crystal & system & method & remark & result \\
\hline
Si–O bond breaking in SiF3-OGa(OH)2(H2O) (a cluster representing gallium silicate) via H3O⁺-assisted hydrolysis in water & microsolvated by 3 extra waters, 1 mol/L etchant, associative route & PBE0-D3(BJ)/SMD//B3LYP-D4 & this method missed its lab check; includes the metal's uptake of water; the metal may hold too few waters; forms with a further bridge, which can be much lower, were left out & G_rel of TS4 (Si-O scission, H transfer, T = 25 °C, isolated reactants as zero) 29.6 kJ/mol; G_rel of the product complex (25 °C, reference: infinitely separated reactants) 0.5 kJ/mol \\
cleavage of the Ti–O bond of the titanium silicate cluster model TiF3-OSi(OH)3 by HF2⁻ in water & 3 additional explicit H₂O, etchant at 1 mol L⁻¹, path starting with binding of the new group at the metal center & ωB97M-V/SMD//B3LYP-D4 & this method missed its lab check; includes the metal's uptake of water; the metal may hold too few waters; forms with a further bridge, which can be much lower, were left out & fourth transition-state free energy with respect to infinitely separated reactants (titanium–oxygen bond cleavage, 25 °C) -57.2 kJ/mol; G_rel of the product complex (25 °C, reference: infinitely separated reactants) -91.1 kJ/mol \\